Simulation summary

- CoAl in Pm-3m, #221, oxygen atoms inserted at random interstitial positions, 2.8 per 100 lattice sites, begun with parallel moments: DFT-PBEsol (remark: the interstitials may not be on their most stable site) shortest O–O distance 2.64 Å, shortest O–Al distance 1.80 Å, shortest O–Co distance 1.82 Å, shortest Al–Al distance 2.74 Å, shortest Al–Co distance 2.26 Å, shortest Co–Co distance 2.51 Å